With GGA-PBE, we obtain for orthorhombic MnFe3Pt2Pd2 (space group #47) a net moment of 1.65 μB/atom. With GGA-PBE, we obtain for orthorhombic SrTiO3 (strontium titanate) (space group #74) (under biaxial strain of -2.4% in the (001) plane, other dimensions fixed) a mean distance to the nearest neighbour of 2.067 Å, a shortest distance from Ti to its first shell of neighbours of 1.933 Å and a longest distance from Ti to its first shell of neighbours of 1.954 Å.